With LAK on r2SCAN geometries, we obtain for Ge-doped AlAs (F-43m, 6.8×10²⁰ cm⁻³, 3.12% of Al sites substituted) (periodic charge-neutral doping, pristine r2SCAN lattice constants, SOC not included) (remark: not checked against measurements) a shift of the valence band edge on doping (aligned at the host's cores) of -0.015 eV, a spectral weight kept by the valence band edge of 100 %, a share of the valence band edge on Ge of 0.8 %, a spin splitting of the valence band edge (minority minus majority) of 0.014 eV, a shift of the conduction band edge on doping (aligned at the host's cores) of -0.026 eV and a spectral weight kept by the conduction band edge of 99 %. Calculations on the gas-phase dissociative electron attachment e⁻ + NbCl4(NEtMe) → NbCl3(NEtMe)⁻ + Cl with PBE0-D3(BJ)//ωB97X-D3(BJ) (remark: not checked against measurements) yield a thermochemical threshold energy at 0 K of 1.44 eV. Calculations on the elementary step RuO4(ads) → RuO3(ads) + O(ads) on CsCl-structured RuSi(110) terminated by both Ru and Si, at N(CH3)2 precoverage of 4.1 nm⁻² (slab area 0.97 × 10⁻¹⁴ cm² per cell) with RPBE//rev-vdW-DF2 (remark: the surface itself rearranges; the layer rearranges into a higher form than its reference, and a lower one may exist; only an estimate, as no saddle converged) yield an energy of the transition state relative to the gas-phase reactant of -0.64 eV and an energy of the transition state less that on the clean surface, both relative to the gas of 1.68 eV. Calculations on (Na, Nb) co-substituted perovskite BaTiO3 (2 Na on Ba sites and 2 Nb on Ti sites per 8 formula units) (single SQS realization, lattice and atoms fully relaxed at zero pressure, Cm, axes a_pc ≤ b_pc ≤ c_pc) with DFT-PBEsol (remark: not checked against measurements) yield a lattice constant a of 3.964 Å, a lattice constant b of 3.964 Å, a lattice constant c of 4.027 Å, a volume per formula unit of 63.27 Å³, a mean bond angle at the anions that join octahedra of 172.9 degrees and a largest deviation of a cell angle from 90° of 0.2 degrees. Calculations on the reaction AlH(iPr-amd)* → AlH* + iPr-amd* on Al-terminated Ni2Al3(10-11) (iPr-amd: N,N'-diisopropylacetamidinate) with rev-vdW-DF2 yield a Al-N distance in the transition state (breaking bond) of 2.22 Å, a magnitude of the transition state's imaginary frequency (rigid slab) of 21 cm-1, a net Bader charge on the adsorbate in the transition state of -1.33 e and a zero-point correction to the forward barrier of 0.03 eV. Calculations on Se-doped SiGe (F-43m, 3.7×10²⁰ cm⁻³, 1.56% of Ge sites substituted) (ordered alloy, neutral dopants in a periodic supercell, undoped r2SCAN lattice parameters, without SOC) with HSE06 on r2SCAN geometries (remark: not checked against measurements; its carriers are neither clearly free nor bound; the conduction band edge is ill-defined) yield a shift on doping of the lowest level into which the conduction band edge splits of -0.276 eV, a spectral weight of the lowest level into which the conduction band edge splits of 38 %, a shift on doping of the second-lowest level into which the conduction band edge splits of 0.039 eV, a spectral weight of the second-lowest level into which the conduction band edge splits of 36 %, a shift on doping of the third-lowest level into which the conduction band edge splits of 0.184 eV and a spectral weight of the third-lowest level into which the conduction band edge splits of 25 %. Calculations on Sn_As in GaAs (gallium(III) arsenide) (q = +1, spin state 2S = 2) with DFT-PBEsol (remark: rough, as its electronic state depends on the k-points) yield an on-site force constant of Sn (softest direction) of 8.3 eV/Å², an on-site force constant of Sn (intermediate direction) of 8.3 eV/Å² and an on-site force constant of Sn (stiffest direction) of 10.8 eV/Å². Calculations on subsurface interstitial C under the Si/Ti-terminated TiSi(210) surface (axes b < c < a, 1.0 C atoms/nm², most stable site 2.15 to 4.3 Å deep) with BEEF-vdW on rescaled rev-vdW-DF2 geometries (remark: the same calculation in rev-vdW-DF2 missed its lab check on pure metals) yield an absorption energy (C taken from gaseous CH4 minus 2 H2, negative if exothermic) of 2.47 eV and an energy relative to C on the surface of 0.13 eV. Calculations on the ligand transfer F* + SiHCl3 → Cl* + SiHFCl2, which hands Cl to a top La atom (originally bonded to 9 F) on LaF3(0001) slab (periodic surface cell, 1.33 nm² in area) with HSE06-D3(BJ)//r2SCAN+rVV10 (remark: r2SCAN+rVV10 missed its lab check on barriers; a higher saddle may lie on the way; a more strongly bound state lies off this path; other bonds change too) yield an overall barrier (largest rise from any state to a later one, desorption included) of 0.55 eV. Calculations on rutile TiO2 codoped with 1 Zn_Ti and 1 W_Ti per 16 f.u. (putative ground state (lowest found), stress-free, Fmm2, axes of the ideal rutile cell, a ≤ b) with PBEsol on r2SCAN+rVV10 geometries (remark: this method missed its lab check) yield an optical permittivity along a of 7.22, an optical permittivity along b of 7.22 and an optical permittivity along c of 8.37. With DD-PBE0 on HSE06 geometries, we obtain for Ni_Zr in monoclinic zirconium oxide (space group P21/c, monoclinic) (charge +1, spin 1/2, about C1 symmetry, nucleus: Ni with 6 O at 1.84 to 2.05 Å, part of the defect, 1.93 Å from the atom with the most spin) (remark: not checked against measurements; a lower, rearranged state exists) a quadrupole coupling eQVzz/h of ⁶¹Ni of -13.5 MHz. Calculations on an O atom (bonded to 3 In and 1 Zn; 2.66 Å from the defect) at an O vacancy with one H 4.4 Å away (charge +1; as H on metal; the missing O was bonded to 2 Ga and 1 Zn; the metals nearest to the vacant site are Ga at 1.8 Å, Ga at 2.0 Å, Zn at 2.7 Å, Zn at 2.9 Å and Zn at 3.2 Å) in InGaZnO4 quenched into the amorphous state at 3 K ps⁻¹ with HSE06 on r2SCAN geometries (remark: such values missed their lab check; a learned potential made the glass) yield a quadrupole coupling C_Q of ¹⁷O of -1.57 MHz. Calculations on lattice diffusion of Re in Ir with DFT-PBEsol (remark: the same calculation in r2SCAN missed its lab check; not relaxed in its magnetic state) yield an activation energy including any defect formation of 5.46 eV. Calculations on the band of the antisymmetric C-H stretch of CH3 bonded to Si (6 modes per cell) at the reacting site before the step O-H* + HfCl4 → O-HfCl3* + HCl on α-cristobalite SiO2(101) with 2.4 OSiMe3 and 2.4 OH per nm² (1.6 nm² cell) with DFT-PBEsol (remark: one of several forms of this termination) yield a mean length of the stretching bonds of 1.103 Å. With LAK on r2SCAN geometries, we obtain for a Zn atom (bonded to 4 O; 3.75 Å from the defect) at interstitial H (charge -1; as a hydroxyl; nearest metals Zn at 2.3 Å, Zn at 2.5 Å, Zn at 2.5 Å, Zn at 2.5 Å and In at 2.8 Å) in a-In-Zn-O (cation ratio In:Zn = 1:5) (remark: such values missed their lab check; a learned potential made the glass; it may ionize in a larger cell; metals trap two of the electrons, and in HSE06 such forms are almost never as stable as charge +1; includes a lasting rearrangement of the glass) a quadrupole coupling C_Q of ⁶⁷Zn of -12.4 MHz. Calculations on K_Ga in monoclinic ordered Ga0.125Al0.875N (space group Cm, monoclinic) (ordered phase of the alloy) with DD-RSH-CAM yield a transition level above valence band (+2/+1) of 1.17 eV, a transition level below conduction band (+2/+1) of 4.82 eV, a transition level above valence band (+1/0) of 1.86 eV, a transition level below conduction band (+1/0) of 4.13 eV, a transition level above valence band (0/-1) of 2.36 eV and a transition level below conduction band (0/-1) of 3.63 eV. Calculations on the band of the antisymmetric C-H stretch of CH2 bonded to C and three Mo (one mode per cell) at the reacting site after the step ZnEt2 → ZnEt* + Et* on clean Mo(110) surface (computational cell 1.1 nm² in area) with r2SCAN+rVV10 (remark: not checked against measurements; the product may have lower forms) yield an infrared intensity (per cell, field normal to the surface) of 0.0 km/mol. With LAK on r2SCAN geometries, we obtain for an In atom (bonded to 6 O at 2.04 to 2.27 Å) in a-In-Zn-O (cation ratio In:Zn = 5:1) (quenched structure 4, no defects) (remark: such values missed their lab check, which had only other elements; a learned potential made the glass; the sign means little, as η is near 1) a quadrupole coupling C_Q of ¹¹⁵In of -190 MHz. With harmonic transition-state theory on r2SCAN+rVV10//rev-vdW-DF2, we obtain for N(CH3)2 transfer from Al(N(CH3)2)3Cl* to the Al/Ru-terminated RuAl(110) surface to give Al(N(CH3)2)2Cl* and N(CH3)2* (remark: the same calculation in rev-vdW-DF2 missed its lab check on barriers; the slab's lower magnetic state isn't used) a log10 of the forward rate constant in s⁻¹ (200 °C) of 9.1, a log10 of the forward rate constant in s⁻¹ (300 °C) of 9.7, a log10 of the forward rate constant in s⁻¹ (400 °C) of 10.2 and a log10 of the backward rate constant in s⁻¹ (300 °C, per site at unit coverages) of 4.7. With DFT-HSE06, we obtain for V_Ga–P_N in GaN (gallium(III) nitride) (net magnetization 0 μB (q = -1), 1 μB (q = -2)) (remark: the same atoms are lower as another defect; a lower electronic state was found; other motions may carry the capture; such barriers missed their lab check, and real ones can be far lower) a Marcus capture barrier (hole capture at charge -2) of 0.52 eV. Calculations on a 6-layer MoS2 film with stacking AbA BcB AbA CaC BcB CaC, lettered from the bottom (registry given bottom first, anions in caps) with DFT (LDA) (remark: not checked against measurements) yield a spacing between the facing atomic planes of layers 1 and 2 (from the bottom) of 2.889 Å, a spacing between the facing atomic planes of layers 2 and 3 (from the bottom) of 2.894 Å, a spacing between the facing atomic planes of layers 3 and 4 (from the bottom) of 2.895 Å, a spacing between the facing atomic planes of layers 4 and 5 (from the bottom) of 2.896 Å and a spacing between the facing atomic planes of layers 5 and 6 (from the bottom) of 2.892 Å. Calculations on the recoil ejection of AlBr from the surface of Br/Al(111) at a coverage of 3.6 atoms/nm² (T = 0 K, supercell area 0.83 nm², outward normal recoil of the whole AlBr species, with its Al atom 2.35 Å deeper than the topmost atom and 6 Al–Al bonds to the surface) with r2SCAN molecular dynamics (remark: not checked against measurements) yield an outward kinetic energy left to the AlBr once it has escaped (estimated after a recoil of 2.862 eV) of 0.04 eV, an outward kinetic energy left to the AlBr once it has escaped (estimated after a recoil of 3.023 eV) of 0.23 eV and an outward kinetic energy left to the AlBr once it has escaped (estimated after a recoil of 3.752 eV) of 0.97 eV. With LAK on r2SCAN geometries, we obtain for a Zn atom (bonded to 4 O and 1 H; to 4 O without the defect; 2.10 Å from the defect) at an O vacancy with one H 2.6 Å away (charge -1; as H on metal; the missing O was bonded to 1 In, 1 Ga and 2 Zn; the metals nearest to the vacant site are Ga at 1.6 Å, In at 1.7 Å, Zn at 2.2 Å, Zn at 2.3 Å and Zn at 3.6 Å) in amorphous indium gallium zinc oxide with an atomic ratio of In:Ga:Zn = 2:1:1 (remark: such values missed their lab check; a learned potential made the glass; metals trap two of the electrons, and in HSE06 such forms are almost never as stable as charge +1) a quadrupole coupling C_Q of ⁶⁷Zn of -21.4 MHz. With r2SCAN+rVV10, we obtain for the reaction N-GaEt2* + NH3 + NH3 → N-GaEt(NH2)* + C2H6 + NH3 (co-reactant's ligand exchange; following N-H* + GaEt3 → N-GaEt2* + C2H6; the grafted Ga is bonded to one N and one NH2 of the surface) on β-Si3N4(0001) with 6.0 NH2 and 6.0 NH per nm² (1.50 nm² cell) (remark: other bonds change too) a highest occupied level of the slab (after the step, with any gaseous product gone, relative to vacuum) of -4.27 eV, a lowest unoccupied level of the slab (after the step, with any gaseous product gone, relative to vacuum) of -0.70 eV and a change in the cell's outward dipole (after the step, with any gaseous product gone, from the surface before the step) of 0.27 e Å. Calculations on a vacant N site near the interface of Si3N4 on both polar faces of GaN (interface 1 (Si3N4 on Ga-polar GaN(0001)), 3.9 Å into the GaN) with TASK (remark: one site in one model; shallow levels aren't counted) yield a stable charge with the Fermi level at the VBM of GaN of 1 e and a stable charge with the Fermi level at the CBM of GaN of -1 e. Calculations on the transition state in the aqueous cleavage of the Hf-O bond of Hf(OSiH3)2(OH)-OSiH3 (a cluster model of a silicate of Hf) by OH⁻ (3 further explicit waters, etchant at 1 mol/L, hydrolysis; at this point: Hf-O breaks) with B3LYP-D4/C-PCM yield a Hf-O distance (bond to the leaving group) of 3.377 Å and a magnitude of the imaginary frequency of 40 cm-1. Calculations on HfS2 (space group P-3m1) (1T polytype, in shear on (0001) along [2-1-10], other stresses relaxed) with r2SCAN+rVV10 (remark: the indices depend on the axes' setting, which may be turned 180° about c from the usual one) yield a gap between the layers (at 0% shear strain) of 3.000 Å, a gap between the layers (at 1.4% shear strain) of 3.001 Å, a gap between the layers (at 3.5% shear strain) of 3.015 Å, a gap between the layers (at 5.2% shear strain) of 3.031 Å, a gap between the layers (at 6.1% shear strain) of 3.041 Å and a gap between the layers (at 7% shear strain) of 3.052 Å. With LAK ΔSCF on r2SCAN geometries, we obtain for an Al atom (bonded to 4 O at 1.75 to 1.88 Å and 1 H at 1.80 Å; bonded to the added H; 2.8 Å into the amorphous Al2O3 from the electrode's outer plane) at H on O's site (1.5 Å into the amorphous Al2O3 from the electrode's outer plane) in a stack of W(110)/a-Al2O3/W(110) stack with 6.2 extra O atoms per nm² (remark: atoms' shifts narrowly missed their lab check; one small model of the interface; the stack has a lower, rebuilt form; includes a wider rearrangement of the stack; atoms move off their sites; the shift's zero is unsure by a few tenths of an eV; the frozen core made Al's shifts 12% off in test molecules) a core-level Al 2p binding-energy shift (relative to the mean line 3 to 5.5 Å from the metal in the amorphous Al2O3 without the defect) of -0.78 eV. With TASK on r2SCAN+rVV10 geometries, we obtain for a shorted FeCAP made of (001)-oriented Pca21 Hf0.5Zr0.5O2 and (111)-oriented, nitrogen-terminated TiN electrodes (8 cation planes thick, ordered alloy, rock-salt TiN strained to fit the film, abrupt single-domain model, polarization counted from cubic fluorite, with 1/2 O added for each outermost cation at its top interface, at the top electrode) (remark: the same calculation in r2SCAN+rVV10 missed its lab check; an electrode reconstructed; includes any change in the interface's bonding) a change in the electron barrier on polarization switching (pointing away from the electrode minus toward it) of 0.54 eV. With DFT-r2SCAN, we obtain for an O atom (bonded to 3 In and 1 Zn; 3.77 Å from the defect) at an O vacancy holding one H (charge -1; as H on metal; the missing O was bonded to 2 In and 1 Zn; nearest metals In at 1.4 Å, In at 2.0 Å, Zn at 3.1 Å, Zn at 3.2 Å and In at 3.7 Å) in a-In-Zn-O (cation ratio In:Zn = 2:1) (remark: such values missed their lab check; a learned potential made the glass; metals trap two of the electrons, and in HSE06 such forms are almost never as stable as charge +1; includes a lasting rearrangement of the glass; the sign means little, as η is near 1) a quadrupole coupling C_Q of ¹⁷O of 3.30 MHz and a field-gradient asymmetry η of 0.95. Calculations on the aqueous oxidation of the Si-Sb bond of SiH2(OH)-SbH2 (a cluster model of antimony-doped silicon) by H2O2 with HF (extra explicit H2O: 3, etchant: 1 M and preassociated, oxidation: single-step) with ωB97M-V/SMD//B3LYP-D4 (remark: this method missed its lab check) yield a Gibbs energy of the reactant complex relative to the separated reactants (25 °C) of 19.6 kJ/mol, a Gibbs energy of the transition state relative to the separated reactants (Si-O forms, Sb-O forms, Si-Sb breaks, O-O breaks and 3 H transfers, 25 °C) of 91.4 kJ/mol and a Gibbs energy of the product complex relative to the separated reactants (25 °C) of -434.4 kJ/mol. With r2SCAN on r2SCAN+rVV10 geometries, we obtain for an F atom (bonded to Si of the surface; F-surface Si 1.63 Å) of reacted SF6 (split into F4S (with no bond to the surface) and 2 × F (on Si)) on dimer-reconstructed Si0.5Ge0.5(100) bearing OH on Si and H on Ge in all dimers, in an alternating left-right pattern along the row (adsorption density 0.82 nm⁻²) (remark: one random arrangement of the alloy; other products may be lower) a Bader charge of F (ground state) of -0.87 e, a Bader charge of F (with the core hole, counting its charge) of -0.07 e and an adsorbate's gain of Bader electrons with the core hole (which overstates the charge transfer) of 0.18.